1. monoclinic (P21/c) Hf0.5Zr0.5O2 with Eu on 18.8% of the cation sites and compensating vacancies on 4.69% of the O sites, stress-free, one quasi-random Hf13Zr13Eu6O61 cell: DFT-r2SCAN (remark: not checked against measurements) direction-averaged optical permittivity 4.53
2. tetragonal ZrO$_2$ (P42/nmc), epitaxial constraint: polar phase (001), biaxial strain -2%, orientation chosen by lowest energy for this phase: DFT (LDA) (remark: not checked against measurements) direction-averaged optical permittivity 5.61
3. P21/c Hf$_{0.5}$Zr$_{0.5}$O$_2$ co-doped with 6.25% Ga on the cation sublattice and 3.12% F on the anion sublattice, σ = 0, single SQS configuration, Hf$_{15}$Zr$_{15}$Ga$_2$O$_{62}$F$_2$: DFT (LDA) (remark: not checked against measurements) direction-averaged optical permittivity 5.03
4. W-doped m-HfO$_2$ (space group P21/c), 6.25% W and 3.12% charge-compensating vacancies on the cation sites, σ = 0, single SQS configuration, Hf$_{29}$W$_2$O$_{64}$: DFT-HSE06 (remark: not checked against measurements) direction-averaged optical permittivity 4.34
5. t-phase Hf$_{0.5}$Zr$_{0.5}$O$_2$ (P42/nmc) with 12.5% Sc (cation-site basis) and 3.12% compensating O vacancies (O-site basis), Hf$_{14}$Zr$_{14}$Sc$_4$O$_{62}$ SQS supercell, one configuration, matched to the polar phase's (001) plane at 0% biaxial strain, own lowest-energy orientation: r²SCAN+rVV10 (remark: not checked against measurements) direction-averaged optical permittivity 4.84
6. polar Pca2₁ phase of ZrO$_2$ with 3.12 cat.% Mg and 3.12 cat.% W, σ = 0, single SQS configuration, Zr$_{30}$MgWO$_{64}$: DFT-r2SCAN (remark: not checked against measurements) direction-averaged optical permittivity 5.05
7. tetragonal P42/nmc ZrO$_2$ containing 12.5 La atoms per 100 cation sites and 3.12 compensating vacancies per 100 O sites (dopants successively filling adjacent cation sheets normal to the polar phase's [010] direction), unstrained Zr$_{28}$La$_4$O$_{62}$ supercell: DFT-r2SCAN (remark: not checked against measurements; the tetragonal cell is distorted, and is tetragonal only on average) direction-averaged optical permittivity 4.96
8. Ce-doped tetragonal HfO$_2$ (P42/nmc) with 6.25% of the cation sites substituted, Hf$_{30}$Ce$_2$O$_{64}$ SQS supercell, one configuration, matched to the polar phase's (111) plane at +1% biaxial strain, own lowest-energy orientation: DFT-r2SCAN (remark: not checked against measurements; the tetragonal cell is distorted, and is tetragonal only on average) direction-averaged optical permittivity 4.81
9. Si-doped tetragonal Hf$_{0.5}$Zr$_{0.5}$O$_2$ (P42/nmc) with 6.25% of the cation sites substituted, Hf$_{15}$Zr$_{15}$Si$_2$O$_{64}$ SQS supercell, one configuration, matched to the polar phase's (001) plane at -2% biaxial strain, own lowest-energy orientation: r²SCAN+rVV10 (remark: not checked against measurements; the tetragonal cell is distorted, and is tetragonal only on average) direction-averaged optical permittivity 4.77
10. t-phase Hf$_{0.5}$Zr$_{0.5}$O$_2$ (P42/nmc) with 6.25% Mg (cation-site basis) and 3.12% compensating O vacancies (O-site basis), Hf$_{15}$Zr$_{15}$Mg$_2$O$_{62}$ SQS supercell, one configuration, matched to the polar phase's (111) plane at 0% biaxial strain, own lowest-energy orientation: DFT (LDA) (remark: not checked against measurements; the tetragonal cell is distorted, and is tetragonal only on average) direction-averaged optical permittivity 5.21
11. polar orthorhombic (Pca21) Hf0.5Zr0.5O2 with Sc on 3.12% of the cation sites and Ta on 3.12% of the cation sites, stress-free, one quasi-random Hf15Zr15ScTaO64 cell: r²SCAN+rVV10 (remark: not checked against measurements) direction-averaged optical permittivity 4.92
12. tetragonal (P42/nmc) ZrO2 with Gd on 6.25% of the cation sites, Ga on 6.25% of the cation sites and compensating vacancies on 3.12% of the O sites, stress-free, one quasi-random Zr28Gd2Ga2O62 cell: DFT-r2SCAN (remark: not checked against measurements) direction-averaged optical permittivity 4.95
13. ZrO$_2$:Sb (Pca2₁, 18.8% cation-site substitution, 4.69% of O sites vacant for charge balance), σ = 0, single SQS configuration, Zr$_{26}$Sb$_6$O$_{61}$: DFT (LDA) (remark: not checked against measurements) direction-averaged optical permittivity 5.85
14. tetragonal (P42/nmc) ZrO2 with Mg on 6.25% of the cation sites and compensating vacancies on 3.12% of the O sites, clamped to the polar phase's (111) plane at +2% biaxial strain, in its own lowest orientation, one quasi-random Zr30Mg2O62 cell: DFT-PBEsol (remark: not checked against measurements; the tetragonal cell is distorted, and is tetragonal only on average) direction-averaged optical permittivity 5.34
15. HfO$_2$:Sb (Pca2₁, 18.8% cation-site substitution, 4.69% of O sites vacant for charge balance), σ = 0, single SQS configuration, Hf$_{26}$Sb$_6$O$_{61}$: r²SCAN+rVV10 (remark: not checked against measurements) direction-averaged optical permittivity 5.03
16. tetragonal P42/nmc phase of ZrO$_2$ with Y (12.5% of cation sites) and Ce (6.25% of cation sites), charge-balanced by vacancies on 3.12% of the O sublattice, σ = 0, single SQS configuration, Zr$_{26}$Y$_4$Ce$_2$O$_{62}$: DFT-HSE06 (remark: not checked against measurements; the tetragonal cell is distorted, and is tetragonal only on average) direction-averaged optical permittivity 4.60